| Crystal | Space group | Theory | Computed band gap [eV] |
|---|---|---|---|
| KP3 | P1, #1 | DFT-HSE06 | 2.63 |
| ordered Hg0.75Zn0.25S | I-42m, #121 | DFT-HSE06 | 0.98 |
| Be10O7N2 | R3m, #160 | DD-RSH-CAM | 7.36 |
| BiLuCl6 | R3, #146 | DFT-PBEsol | 4.13 |